Within r2SCAN+D3(BJ), trigonal Mg2SeI2 [P-3m1, #164] is found to have an enthalpy of formation of -1.46 eV atom⁻¹.